Computed values

crystal	space group	method	result	measured
cubic Mg3MnO4	Pm-3m, cubic	r²SCAN+U	volume 9.8 Å³/atom	-
rhombohedral AgTaO3	R-3c, rhombohedral	r²SCANh	calculated least direct gap 3.29 eV; density 9.29 g/cm³; energy above competing phases -6 meV/atom	AgTaO3 (perovskite type): density 9.244 g/cm³ (X-ray cell volume)
tetragonal Dy2NiB6	P4/mbm, tetragonal	PBE	bulk modulus 183 GPa	-
tetragonal NaHF2	I4/mcm, tetragonal	r²SCAN	net moment 0.00 μB/atom	-
CoBC4N4	P42/mmc	r²SCAN	energy of formation 0.15 eV/atom	-
tetragonal AuAlO2	I-4m2, tetragonal	HSE06	calculated least direct gap 3.37 eV; density 7.72 g/cm³; energy above competing phases 141 meV/atom	-
orthorhombic La2ZnO4	Cmce, orthorhombic	r²SCAN	density 6.88 g/cm³; energy above competing phases 57 meV/atom; cohesive energy 6.00 eV/atom	-
orthorhombic Na2RaCdAs2	Pmc21, orthorhombic	r²SCAN+rVV10	calculated band gap 0.16 eV	-
tetragonal BaCu2O2	I-42d, tetragonal	r²SCAN	density 5.00 g/cm³; energy above competing phases 45 meV/atom; cohesive energy 4.55 eV/atom	-
trigonal BiTeI	P3m1, trigonal	PBE	calculated least direct gap 1.48 eV	BiTeI (P-3m1): band gap 0.38 eV
orthorhombic CsLaHgS3	Cmcm, orthorhombic	r²SCAN+rVV10	volume 30.2 Å³/atom	-
hexagonal CeRu3Ge2	P6/mmm, hexagonal	PBE	density 9.41 g/cm³; energy above competing phases 106 meV/atom; cohesive energy 5.77 eV/atom; states at Fermi level 0.99 per eV per atom	-